PBE0-D3(BJ)//ωB97X-D3(BJ) run on the gas-phase protolysis Hf(OH)Cl3 + H2O → Hf(OH)2Cl2 + HCl (remark: the same calculation in ωB97M-V missed its lab check on transition metals' reaction enthalpies) finished: molar reaction enthalpy ΔrH at T = 298 K = 24.8 kJ mol⁻¹
r²SCAN-D4//ωB97X-D3(BJ) run on vapor-phase ligand metathesis of IrCl(CO)3 with Si2H6 giving IrH(CO)3 and SiH3SiH2Cl (remark: not checked against measurements) finished: molar reaction enthalpy ΔrH at T = 298 K = -16.8 kJ mol⁻¹
r²SCAN-D4//ωB97X-D3(BJ) run on gas-phase ligand exchange Mo(CH2CHCH2)Cp(CO)2 + Al(CH3)3 → Mo(CH3)Cp(CO)2 + Al(CH2CHCH2)(CH3)2 (remark: not checked against measurements) finished: molar reaction enthalpy ΔrH at T = 298 K = 150.8 kJ mol⁻¹
CCSD(T)//ωB97X-D3(BJ) run on gas-phase oxygen atom transfer reaction IrH(CO)3 + N2O → IrH(O)(CO)3 + N2 (remark: the same calculation in ωB97M-V missed its lab check on transition metals' reaction enthalpies; a species has a lower, rearranged form) finished: molar reaction enthalpy ΔrH at T = 298 K = -102.6 kJ mol⁻¹
PBE0-D3(BJ)//ωB97X-D3(BJ) run on the gas-phase ligand exchange Cu(hfac)(cod) + AlH3 → CuH(cod) + AlH2(hfac), cod: 1,5-cyclooctadiene, hfac: hexafluoroacetylacetonate (remark: not checked against measurements) finished: molar reaction enthalpy ΔrH at T = 298 K = -56.9 kJ mol⁻¹
CCSD(T)//ωB97X-D3(BJ) run on gas-phase proton-transfer reaction SiH(CH3)3 + H2 → SiH2(CH3)2 + CH4 finished: molar reaction enthalpy ΔrH at T = 298 K = -13.1 kJ mol⁻¹
optB88-vdW//PBE0-D3(BJ) run on the gas-phase reaction CH2CCHCHCHCCH → CH2CCHCCCCH + H2 (remark: not checked against measurements) finished: enthalpy change for the reaction at 298 K = 159.8 kJ mol⁻¹
PBE0-D3(BJ)//ωB97X-D3(BJ) run on vapor-phase ligand metathesis of PtHF5 with BH3 giving PtH2F4 and BH2F (remark: not checked against measurements; a species has a lower, rearranged form; strong spin-orbit coupling is left out) finished: molar reaction enthalpy ΔrH at T = 298 K = -586.2 kJ mol⁻¹
PW6B95-D3(BJ)//ωB97X-D3(BJ) run on the gas-phase protolysis MoF6 + CH3C(O)OH → Mo(CH3C(O)O)F5 + HF (remark: the same calculation in ωB97M-V missed its lab check on transition metals' reaction enthalpies) finished: molar reaction enthalpy ΔrH at T = 298 K = 24.4 kJ mol⁻¹
ωB97M-V//ωB97X-D3(BJ) run on homogeneous gas reaction Nb(CH3)3Cl2 + SiCl3 → Nb(CH3)3Cl + SiCl4 (abstraction route) (remark: this method missed its lab check on transition metals' reaction enthalpies) finished: molar reaction enthalpy ΔrH at T = 298 K = -99.8 kJ mol⁻¹, free enthalpy of reaction ΔrG at 100 °C and 1 bar = -104.0 kJ mol⁻¹, free enthalpy of reaction ΔrG at 200 °C and 1 bar = -105.7 kJ mol⁻¹, free enthalpy of reaction ΔrG at 300 °C and 1 bar = -107.6 kJ mol⁻¹, free enthalpy of reaction ΔrG at 400 °C and 1 bar = -109.7 kJ mol⁻¹
r²SCAN-D4//ωB97X-D3(BJ) run on gas-phase abstraction Hf(N(CH3)2)3Cp + OH → Hf(CH3NCH2)(N(CH3)2)2Cp + H2O (remark: the same calculation in ωB97M-V missed its lab check on transition metals' reaction enthalpies) finished: molar reaction enthalpy ΔrH at T = 298 K = -126.8 kJ mol⁻¹
r²SCAN-D4//ωB97X-D3(BJ) run on gas-phase insertion MoHCp(CO)3 + SiH2 → Mo(SiH3)Cp(CO)3 (remark: the same calculation in ωB97M-V missed its lab check on transition metals' reaction enthalpies) finished: molar reaction enthalpy ΔrH at T = 298 K = -289.8 kJ mol⁻¹
PBE0-D3(BJ)//ωB97X-D3(BJ) run on the gas-phase oxidative addition Pt(CH3)2 + HF → PtH(CH3)2F (remark: the same calculation in ωB97M-V missed its lab check on transition metals' reaction enthalpies) finished: molar reaction enthalpy ΔrH at T = 298 K = -19.4 kJ mol⁻¹
ωB97M-V//ωB97X-D3(BJ) run on reaction RhH(CO)4(g) + SiH3N(CH3)2(g) → Rh(N(CH3)2)(CO)4(g) + SiH4(g) (ligand exchange) (remark: not checked against measurements) finished: molar reaction enthalpy ΔrH at T = 298 K = 145.7 kJ mol⁻¹, free enthalpy of reaction ΔrG at 100 °C and 1 bar = 158.1 kJ mol⁻¹, free enthalpy of reaction ΔrG at 200 °C and 1 bar = 161.8 kJ mol⁻¹, free enthalpy of reaction ΔrG at 300 °C and 1 bar = 165.4 kJ mol⁻¹, free enthalpy of reaction ΔrG at 400 °C and 1 bar = 169.1 kJ mol⁻¹
r²SCAN-D4//ωB97X-D3(BJ) run on homogeneous gas reaction MoCl5 + GeH3 → MoCl4 + GeH3Cl (abstraction route) (remark: the same calculation in ωB97M-V missed its lab check on transition metals' reaction enthalpies) finished: molar reaction enthalpy ΔrH at T = 298 K = -199.0 kJ mol⁻¹
CCSD(T)//ωB97X-D3(BJ) run on homogeneous gas reaction GeH4 + CF3 → GeH3 + CHF3 (abstraction route) finished: molar reaction enthalpy ΔrH at T = 298 K = -86.5 kJ mol⁻¹
CCSD(T)//ωB97X-D3(BJ) run on reaction RhCl3(g) + SiH3N(CH3)2(g) → Rh(N(CH3)2)Cl2(g) + SiH3Cl(g) (ligand exchange) (remark: not checked against measurements; a ground state's spin is unsure) finished: molar reaction enthalpy ΔrH at T = 298 K = -61.5 kJ mol⁻¹
PBE0-D3(BJ)//ωB97X-D3(BJ) run on gas-phase reaction Hf(N(CH3)2)3Cp + Si(NH2)4 → Hf(N(CH3)2)2(NH2)Cp + Si(NH2)3(N(CH3)2), second reactant: a molecular model of an amino group; surface modeled: silicon nitride (remark: not checked against measurements) finished: molar reaction enthalpy ΔrH at T = 298 K = 2.6 kJ mol⁻¹
ωB97M-V//ωB97X-D3(BJ) run on gas-phase reaction CoCp(CO)2 + SiH(OSiH3)3 → CoH(CO)2 + Si(OSiH3)3(cyclo[CHCHCHCHCH]), second reactant: a molecular model of a hydride; surface modeled: silica (remark: not checked against measurements) finished: molar reaction enthalpy ΔrH at T = 298 K = 163.8 kJ mol⁻¹, free enthalpy of reaction ΔrG at 100 °C and 1 bar = 151.3 kJ mol⁻¹, free enthalpy of reaction ΔrG at 200 °C and 1 bar = 147.3 kJ mol⁻¹, free enthalpy of reaction ΔrG at 300 °C and 1 bar = 143.2 kJ mol⁻¹, free enthalpy of reaction ΔrG at 400 °C and 1 bar = 138.8 kJ mol⁻¹
PW6B95-D3(BJ)//ωB97X-D3(BJ) run on the gas-phase abstraction Nb(N(CH3)2)5 + OH → Nb(CH3NCH2)(N(CH3)2)4 + H2O (remark: the same calculation in ωB97M-V missed its lab check on transition metals' reaction enthalpies) finished: molar reaction enthalpy ΔrH at T = 298 K = -166.0 kJ mol⁻¹
PW6B95-D3(BJ)//ωB97X-D3(BJ) run on gas-phase abstraction Rh(EtCp)(CO)2 + F → Rh(cyclo[C(CHCH3)CHCHCHCH])(CO)2 + HF (remark: the same calculation in ωB97M-V missed its lab check on transition metals' reaction enthalpies) finished: molar reaction enthalpy ΔrH at T = 298 K = -201.7 kJ mol⁻¹
CCSD(T)//ωB97X-D3(BJ) run on vapor-phase ligand metathesis of PtF6 with TiCl4 giving PtClF5 and TiCl3F (remark: not checked against measurements; strong spin-orbit coupling is left out) finished: molar reaction enthalpy ΔrH at T = 298 K = -97.3 kJ mol⁻¹
CCSD(T)//ωB97X-D3(BJ) run on vapor-phase ligand metathesis of ScCl3 with BBr3 giving ScBrCl2 and BBr2Cl (remark: not checked against measurements) finished: molar reaction enthalpy ΔrH at T = 298 K = -10.7 kJ mol⁻¹
ωB97M-V//ωB97X-D3(BJ) run on gas-phase protolysis Ru(CH3)Cp(CO)2 + CH3OH → Ru(CH3O)(CH3)(CO)2 + CpH (remark: this method missed its lab check on transition metals' reaction enthalpies) finished: molar reaction enthalpy ΔrH at T = 298 K = 185.2 kJ mol⁻¹, free enthalpy of reaction ΔrG at 100 °C and 1 bar = 175.1 kJ mol⁻¹, free enthalpy of reaction ΔrG at 200 °C and 1 bar = 172.6 kJ mol⁻¹, free enthalpy of reaction ΔrG at 300 °C and 1 bar = 170.1 kJ mol⁻¹, free enthalpy of reaction ΔrG at 400 °C and 1 bar = 167.7 kJ mol⁻¹
PBE0-D3(BJ)//ωB97X-D3(BJ) run on gas-phase insertion reaction of SiHCl with TaI5 giving Ta(SiHClI)I4 (remark: the same calculation in ωB97M-V missed its lab check on transition metals' reaction enthalpies; the bond is only partly broken in the product) finished: molar reaction enthalpy ΔrH at T = 298 K = -208.0 kJ mol⁻¹
PBE0-D3(BJ)//ωB97X-D3(BJ) run on vapor-phase ligand metathesis of CuI with BCl3 giving CuCl and BCl2I (remark: not checked against measurements) finished: molar reaction enthalpy ΔrH at T = 298 K = 71.5 kJ mol⁻¹
PW6B95-D3(BJ)//ωB97X-D3(BJ) run on the gas-phase protolysis SiH2I2 + H2O2 → SiHI2OOH + H2 finished: molar reaction enthalpy ΔrH at T = 298 K = -77.9 kJ mol⁻¹
ωB97M-V//ωB97X-D3(BJ) run on gas-phase proton-transfer reaction Ta(CH3O)3(OH)2 + H2O → Ta(CH3O)2(OH)3 + CH3OH (remark: this method missed its lab check on transition metals' reaction enthalpies) finished: molar reaction enthalpy ΔrH at T = 298 K = 9.1 kJ mol⁻¹, free enthalpy of reaction ΔrG at 100 °C and 1 bar = 6.6 kJ mol⁻¹, free enthalpy of reaction ΔrG at 200 °C and 1 bar = 5.3 kJ mol⁻¹, free enthalpy of reaction ΔrG at 300 °C and 1 bar = 3.9 kJ mol⁻¹, free enthalpy of reaction ΔrG at 400 °C and 1 bar = 2.3 kJ mol⁻¹
PW6B95-D3(BJ)//ωB97X-D3(BJ) run on vapor-phase ligand metathesis of WHF5 with SiH4 giving WH2F4 and SiH3F (remark: not checked against measurements) finished: molar reaction enthalpy ΔrH at T = 298 K = -34.1 kJ mol⁻¹
ωB97M-V//ωB97X-D3(BJ) run on gas-phase abstraction Ti(CH3)2Cp2 + OH → Ti(CH2)(CH3)Cp2 + H2O (remark: this method missed its lab check on transition metals' reaction enthalpies) finished: molar reaction enthalpy ΔrH at T = 298 K = -85.0 kJ mol⁻¹, free enthalpy of reaction ΔrG at 100 °C and 1 bar = -90.0 kJ mol⁻¹, free enthalpy of reaction ΔrG at 200 °C and 1 bar = -91.4 kJ mol⁻¹, free enthalpy of reaction ΔrG at 300 °C and 1 bar = -92.9 kJ mol⁻¹, free enthalpy of reaction ΔrG at 400 °C and 1 bar = -94.3 kJ mol⁻¹
PBE0-D3(BJ)//ωB97X-D3(BJ) run on gas-phase proton-transfer reaction WO(OH)F3 + H2O → WO(OH)2F2 + HF (remark: the same calculation in ωB97M-V missed its lab check on transition metals' reaction enthalpies) finished: molar reaction enthalpy ΔrH at T = 298 K = 24.0 kJ mol⁻¹
r²SCAN-D4//ωB97X-D3(BJ) run on formation of MoH(CH3)Br4 from MoBr4 and CH4 by gas-phase oxidative addition (remark: the same calculation in ωB97M-V missed its lab check on transition metals' reaction enthalpies) finished: molar reaction enthalpy ΔrH at T = 298 K = 189.1 kJ mol⁻¹